Calculations on an In atom (bonded to 4 O; 2.66 Å from the defect) at interstitial H (charge +1; as a hydroxyl; nearest metals Zn at 2.4 Å, Zn at 2.5 Å, In at 2.7 Å, Ga at 2.7 Å and Zn at 2.8 Å) in a-InGaZnO4 model prepared by cooling at 3 K/ps with LAK on r2SCAN geometries (remark: such values missed their lab check, which had only other elements; a learned potential made the glass; includes a lasting rearrangement of the glass) yield a nuclear quadrupole interaction constant C_Q(¹¹⁵In) of -293 MHz.